First-principles data

In2NP (P3m1), +1.6% uniaxial strain along [1-100]
functional: PBE+D3
density of states within about 0.2 eV of the Fermi level: 0.119 states/eV per atom
energy relative to the unstrained cell: 1.222 meV/atom
uniaxial stress, positive in tension: 1.265 GPa

CrVS<sub>4</sub> (No. 187), +2.25% shear strain between [11-20] and [0001]
functional: vdW-DF-C09
density of states within about 0.2 eV of the Fermi level: 0.448 states/eV per atom
spin polarisation near the Fermi level: -13.88 %
largest spin moment on one atom: 0.381 μB
energy relative to the unstrained cell: 0.490 meV/atom
shear stress: 0.430 GPa

TiMo<sub>2</sub>Si<sub>2</sub>C<sub>5</sub> (No. 160)
functional: optB86b-vdW
density of states within about 0.2 eV of the Fermi level: 0.432 states/eV per atom

Pb2BiNbO6 (P4/mmm)
functional: GGA-PBEsol
density of states within about 0.2 eV of the Fermi level: 0.198 states/eV per atom

HfZrNbN<sub>3</sub> (No. 44), +0.75% biaxial strain in the (100) plane
functional: revPBE
density of states within about 0.2 eV of the Fermi level: 0.344 states/eV per atom
energy relative to the unstrained cell: 2.154 meV/atom
mean in-plane stress, positive in tension: 3.584 GPa

B1 lutetium monosulfide, -3% biaxial strain in the (110) plane
functional: rSCAN
remark: doubtful: the k-mesh, or the interpolation on it, may be too coarse
density of states within about 0.2 eV of the Fermi level: 0.372 states/eV per atom
mean Fermi velocity: 9.980 10⁵ m/s

In<sub>2</sub>NSb (No. 8), -2.4% uniaxial strain along [100]
functional: LDA
remark: doubtful: the average over energy may be far from the value at the Fermi level itself, and can even change the other way
density of states within about 0.2 eV of the Fermi level: 0.186 states/eV per atom

CoRhAl<sub>2</sub> (No. 123), on the lattice of RuRhAl2
functional: GGA-PBE
density of states within about 0.2 eV of the Fermi level: 0.403 states/eV per atom
mean Fermi velocity: 3.492 10⁵ m/s
largest spin moment on one atom: 0.000 μB

rutile tungsten(IV) oxide (No. 136), +2.4% biaxial strain in the (001) plane
functional: GGA-PBEsol
remark: doubtful
density of states within about 0.2 eV of the Fermi level: 0.230 states/eV per atom
energy relative to the unstrained cell: 26.33 meV/atom

Fe<sub>2</sub>CoNi (No. 123)
functional: GGA-PBE
density of states within about 0.2 eV of the Fermi level: 1.161 states/eV per atom
mean Fermi velocity: 2.423 10⁵ m/s
spin polarisation near the Fermi level: -75.27 %
largest spin moment on one atom: 2.711 μB

TaWGa<sub>6</sub> (No. 12)
functional: GGA-PBE
density of states within about 0.2 eV of the Fermi level: 0.442 states/eV per atom

CoPdCu (No. 164), +1.5% biaxial strain in the (0001) plane
functional: GGA-PBEsol
density of states within about 0.2 eV of the Fermi level: 0.961 states/eV per atom
spin polarisation near the Fermi level: -64.47 %
largest spin moment on one atom: 1.869 μB
energy relative to the unstrained cell: 5.231 meV/atom